First-principles data

Compound & System & Theory & Remark & Result \\
\hline
TeF$_2$ + O channel of gas-phase TeOF$_2$ dissociation & - & ωB97M-V//ωB97X-D3(BJ) & not checked against measurements & bond dissociation energy at 0 K 4.21 eV \\
pre-reactive complex for gas-phase ligand exchange between MoCl$_4$ and SiH$_2$Cl$_2$ to form MoHCl$_3$ and SiHCl$_3$ & spin triplet & PW6B95-D3(BJ)//ωB97X-D3(BJ) & not checked against measurements & enthalpy at 298 K relative to the separated reactants -17.2 kJ/mol \\
F-covered bixbyite Y$_2$O$_3$(111) with 3.1 F atoms per nm² & ligand transfer F* + SiCl2(CH3)2 → Cl* + SiFCl(CH3)2, which hands Cl to a top Y atom (originally bonded to 3 O and 3 F), 1.94 nm² surface cell & r2SCAN+rVV10 & not checked against measurements & adsorption energy before reaction (negative if bound) -0.77 eV; reaction energy (from the separated reactants to the separated products) -0.48 eV; reaction energy (from the separated reactants to the adsorbed products, before desorption) -1.37 eV; desorption energy of the gaseous product 0.89 eV \\
interstitial oxygen in amorphous gallium zinc oxide (Ga:Zn = 5:1) & at a site where it rests at charge 0 as a peroxide ion, with O bonded to Ga at 1.87 Å, and O bonded to Ga at 1.87 Å, Ga at 2.11 Å & HSE06 (relaxed in HSE06) & a learned potential made the glass; not checked against measurements, and a related check on crystals missed; one site in one model; includes a lasting rearrangement of the glass & transition level below conduction band (0/-1) 1.55 eV; transition level below conduction band (-1/-2) 2.28 eV; transition level above valence band (0/-2) 1.74 eV; transition level above valence band (0/-1) 2.11 eV; transition level above valence band (-1/-2) 1.38 eV \\
clean Ir(111) & reaction MoO2Cl* → MoO2* + Cl* (further dissociation; following MoO2Cl2 → MoO2Cl* + Cl*; the grafted Mo is bonded to three Ir of the surface), 1.02 nm² surface cell & transition-state theory on rev-vdW-DF2//r2SCAN+rVV10 & not checked against measurements & log10 of the rate constant of crossing the barrier in s⁻¹ (100 °C) 4.2; log10 of the rate constant of crossing the barrier in s⁻¹ (200 °C) 6.0; log10 of the rate constant of crossing the barrier in s⁻¹ (300 °C) 7.1; log10 of the rate constant of crossing the barrier in s⁻¹ (400 °C) 8.0 \\
chlorine substituting for oxygen in amorphous InGaZnO$_4$ & at an O site originally bonded to Ga at 1.93 Å, Zn at 1.95 Å, Ga at 1.97 Å & HISS & a learned potential made the glass; not checked against measurements; one site in one model; includes a lasting rearrangement of the glass & transition level below conduction band (+1/-1) -0.69 eV \\
one Ca atom on free-standing pristine monolayer 1T-HfSe2 & - & HSE06+rVV10 on r2SCAN+rVV10 geometries & the same calculation in r2SCAN+rVV10 missed its lab check; may not be converged & binding energy (at its deepest site, against the free atom, positive if bound) 3.09 eV; energy relative to the free atom (at the transition state for passing through) 1.39 eV \\
interstitial C at the coincidence interface of Al-terminated θ-CuAl2(001) with two sheets of graphene & one solute atom per 1.08 nm², matched at 3:20 surface cells, rotated by 15°, graphene strained by 3.5% and -0.4% & r2SCAN+rVV10 & the same calculation in r2SCAN missed its lab check; an idealized interface, with no sites tried inside the graphene; may not be fully relaxed & Rice-Wang change in the work of separation per solute atom (negative if embrittling) (solute on the CuAl2 fracture surface) -0.07 eV; change in the work of separation per area (solute on the CuAl2 fracture surface) -0.01 J/m² \\
HfCp2Cl2 adsorbed on hydroxylated monoclinic ZrO2(-111), with 4.5 bridging OH per nm² & coverage 0.75 per nm², intact & RPBE-D3//r2SCAN+rVV10 & not checked against measurements; partly dissociated, with a bond stretched by over 18%; at best metastable, as a reacted form is lower in r2SCAN+rVV10; a bond of the surface opens & adsorption energy (negative if bound) -1.18 eV \\
the gas-phase reaction Sc(Me-amd)Cp2 → Sc(Me-amd)Cp + Cp & Me-amd: N,N'-dimethylacetamidinate & RPBE//PBE0-D3(BJ) & not checked against measurements & reaction enthalpy at 298 K 315.6 kJ/mol \\
Mo_2 cluster supported on a MoTe$_2$ monolayer & without surface reaction & rev-vdW-DF2 & the same calculation in r2SCAN+rVV10 missed its lab check; rests on an intact structure that is metastable against reacting with the surface & energy of the heaped or upright form less the flat-lying form 0.26 eV \\
lone bismuth atom on a free-standing one-layer h-BN membrane with a 21.8° pentagon/heptagon tilt grain boundary of the B-B bonded type & - & r2SCAN+rVV10 & not checked against measurements; assumes that the spin changes freely & barrier to pass through the sheet from where it lands (from above) 7.69 eV; barrier to pass through the sheet from where it lands (from below) 7.69 eV \\
hydroxylated wurtzite ZnO(0001) surface with a bridging OH density of 5.6 nm⁻² & reaction O-H* + ZnEt2 → O-ZnEt* + C2H6 (first ligand exchange), 1.08 nm² surface cell & HSE06-D3(BJ)//r2SCAN+rVV10 & not checked against measurements; the polar slab has an unscreened field & adsorption energy before reaction (negative if bound) -1.42 eV; reaction energy (from the separated reactants to the separated products, at the best site found) -1.52 eV; reaction energy (from the separated reactants to the adsorbed products, before desorption) -1.89 eV \\
elementary step MoCl$_5$* + SiI$_3$* → MoCl$_4$* + SiClI$_3$* on Si-terminated tetragonal MoSi$_2$(112) & - & harmonic transition-state theory on rev-vdW-DF2 & this method missed its lab check on barriers; an adsorbate has partly split; close to its periodic image, so may depend on the cell's size; a much lower path may exist; only an estimate, as no saddle converged; further bonds break past the saddle & log10 of the backward rate constant in s⁻¹ (300 °C, per site at unit coverages) -1.6 \\
Mo(110) with one threefold-site O atom per two top-layer Mo atoms (2×1 periodicity) & surface Mo atom (bonded to O and 10 Mo, and to F of the adsorbate; 1.1 Å below the adsorbate-free surface's top heavy atom; one of 4 alike) beside the adsorbed product of the step WF6 → WF5* + F*, coverage 0.89 × 10¹⁴ cm⁻² & r2SCAN+rVV10 & the product may have lower forms & bond length Mo-O 2.06 Å; shortest bond length Mo-Mo 2.54 Å; longest bond length Mo-Mo 3.24 Å; bond length Mo-F (to the adsorbate) 2.29 Å \\
electron-induced heterolytic dissociation Rh(CO)$_2$(NO) → Rh(CO)(NO)⁻ + CO⁺ in the gas phase & - & CCSD(T)//ωB97X-D3(BJ) & not checked against measurements; some of this molecule's thresholds have a large triples correction & thermochemical threshold energy at 0 K 14.10 eV \\
the gas-phase dissociative electron attachment e⁻ + SbCl2(SH) → SbCl2 + SH⁻ & - & PBE0-D3(BJ)//ωB97X-D3(BJ) & not checked against measurements & thermochemical threshold energy at 0 K 0.40 eV \\
monoclinic (P21/c) HfO2 with V on 6.25% of the cation sites and N on 3.12% of the anion sites & stress-free, one quasi-random Hf30V2O62N2 cell & r2SCAN+rVV10 & not checked against measurements & shortest edge of the pseudocubic cell 5.088 Å; middle edge of the pseudocubic cell 5.155 Å; longest edge of the pseudocubic cell 5.263 Å \\
a-SiO_x with x = 1.75 (simulation cell: Si$_{40}$O$_{70}$) & reaction Si-O + NH3 → Si-NH2 + H-O of one molecule with one Si-O bond, for one 1.63 Å Si–O bond chosen for its low-energy transition state, attacked Si coordinated by 4 O, leaving O by 2 Si, Si–O–Si angle 137° & r2SCAN+rVV10 & barely checked against measurements; the glass is a bond-switching model; probably about 0.2 eV too low, to judge by coupled cluster on molecules & transition-state energy (relative to the free gas and the empty glass) 0.40 eV; activation barrier (from the molecule's lowest state beside the bond) 1.01 eV \\
9R Li & - & RPBE + Boltzmann transport with electron-phonon scattering & the same calculation in r2SCAN missed its lab check on Hall coefficients for a constant mean free path & ordinary weak-field Hall coefficient at 295 K (negative if electron-like) (field along a) -1.35 ×10⁻¹⁰ m³/C; ordinary weak-field Hall coefficient at 295 K (negative if electron-like) (field along c) -1.17 ×10⁻¹⁰ m³/C; ordinary weak-field Hall coefficient at 295 K (negative if electron-like) (averaged over directions) -1.29 ×10⁻¹⁰ m³/C; phonon-limited Hall mobility at 295 K (from the means over directions) 14 cm²/(V s) \\
Si(001)-(2×1) with all other surface sites capped by H & reaction SnH4(g) → SnH3* + H* (dissociative adsorption; SnH3 goes to the Ge atom and H to the Si atom) at the two atoms of one dimer (bare Si and bare Ge), 2.36 nm² surface cell & HSE06-D3(BJ)//r2SCAN+rVV10 & not checked against measurements & adsorption energy before reaction (negative if bound) -0.81 eV; reaction energy (from the separated reactants to the product) -2.62 eV \\
unsupported ($\bar{1}$11) nanosheet comprising 5 cationic layers of m-HfO$_2$ (P21/c) & after adsorption of 2 H$_2$O per 44 Å² on each of the two surfaces & r2SCAN+rVV10 & not checked against measurements; sensitive to the arrangement of H; the k-mesh can miss a band edge & electron affinity (from the bulk band edge, mean of both faces) 1.98 eV \\
reaction cyclo[CCCHCHCH]* → CCHCHCHC* on Si/Ti-terminated C54-TiSi2(131) (axes a < b < c) & - & RPBE//rev-vdW-DF2 & - & activation barrier from the adsorbed reactant 1.60 eV \\
monoclinic Hf$_{0.5}$Zr$_{0.5}$O$_2$, space group P21/c, doped with magnesium (3.12% of cation sites) and containing 1.56% compensating oxygen vacancies & epitaxial constraint: polar phase (001), biaxial strain +3%, orientation of lowest energy for this phase, 1 SQS, Zr$_{16}$Hf$_{15}$MgO$_{63}$ & HSE06 on r2SCAN+rVV10 geometries & not checked against measurements & calculated band gap (counting any defect levels) 5.38 eV \\
bare TiN(100) & reaction [C5H7O2]* + Hf(NMe2)4 → NMe2* + [C5H7O2]Hf(NMe2)3* (Hf(NMe2)4 = tetrakis(dimethylamido)hafnium) at a full inhibitor layer of acetylacetone (enol) (bound by Hacac → C5H7O2* + ½ H2; 3.4 per nm²), less one molecule per cell,, 1.78 nm² cell, gas at 10 Pa & transition-state theory on rev-vdW-DF2//r2SCAN+rVV10 & not checked against measurements; other bonds change too; the product can fall back, so it assumes a further step that takes 1 s; with estimated vibrations & log10 of the net rate per site in s⁻¹, ignoring competing reactions (150 °C) -22.8; log10 of the net rate per site in s⁻¹, ignoring competing reactions (250 °C) -21.5; log10 of the net rate per site in s⁻¹, ignoring competing reactions (350 °C) -21.3 \\
Si$_2$H$_6$(ads) → SiH$_3$SiH$_2$(ads) + H(ads) on CoSi$_2$(110) with mixed Co/Si termination & - & optB88-vdW//rev-vdW-DF2 & the same calculation in rev-vdW-DF2 missed its lab check; it probably has a faster way to split; no saddle was found on the path; a reactant or product has no intact minimum; further bonds break past the saddle & energy of the proposed path's top relative to the gas-phase reactant -0.36 eV \\
gas-phase reaction MoO2Br2 + B(OH)(OSiH3)2 → MoO(OB(OSiH3)2)(OH)Br2 & second reactant: a molecular model of boron's hydroxyl; surface modeled: silica & ωB97M-V//ωB97X-D3(BJ) & not checked against measurements; part of the path wasn't followed, so the barrier may be higher & activation enthalpy at 298 K (from separated reactants, singlet path) 84.7 kJ/mol \\
elementary step CH$_2$C(O)CHC(CH$_2$)O* → CH$_2$C(O)CHC(CH)O* + H* on N-covered Rh(111) with 4.0 preadsorbed N atoms per nm² & surface cell area 1.01 nm² & rev-vdW-DF2 & this method missed its lab check on clean surfaces' barriers & activation barrier from the adsorbed reactant 1.26 eV; reverse activation barrier from the separately adsorbed products 0.38 eV; energy of the transition state less that on the clean surface, both relative to the gas 0.41 eV \\
amorphous SiO2 with 4.1 OH per nm² & reaction [C4H12NSi]* + Ru(acac)2(CO)2 → [C4H12NSi]Ru(acac)2(CO)* + CO (Ru(acac)2(CO)2 = bis(acetylacetonato)dicarbonylruthenium) at a full inhibitor layer of bis(dimethylamino)dimethylsilane (bound by SiMe2(NMe2)2 + H* → SiC4H12N* + C2H7N; 2.1 per nm²), 1.45 nm² cell, gas at 10 Pa & transition-state theory on r2SCAN+rVV10 & not checked against measurements; one patch of a glass that a learned potential made; the slab has a lower form; with estimated vibrations & Arrhenius activation energy of the reaction from the adsorbed state (250 °C) 2.22 eV; log10 of the prefactor of the reaction from the adsorbed state in s⁻¹ (250 °C) 11.0; log10 of the rate constant of the reaction from the adsorbed state in s⁻¹ (250 °C) -10.3; log10 of the reverse rate constant in s⁻¹ (250 °C) 0.6; log10 of the reaction probability per collision (250 °C) -22.4 \\
gas-phase reaction Bi(NiPr2)3 → BiH(NiPr2)2 + iPrN=CMe2 & - & PBE0-D3(BJ) & not checked against measurements & activation enthalpy at 298 K (one step) 170.5 kJ/mol; activation entropy at 298 K and 1 bar (one step) 3 J/(mol K) \\
reaction Ru(dmbd)(CO)3* → Ru(CH3C(CH)C(CH2)CH3)(CO)3* + H* on Ru/Si-terminated CsCl-type RuSi(110) & dmbd: 2,3-dimethylbutadiene & RPBE//rev-vdW-DF2 & this method puts whole depositions too far uphill & reaction energy (each species adsorbed separately) 0.08 eV \\
gas-phase dissociative electron attachment e⁻ + ZnMeF → ZnF⁻ + CH3 & - & r2SCAN-D4//ωB97X-D3(BJ) & not checked against measurements & thermochemical threshold energy at 0 K 1.19 eV \\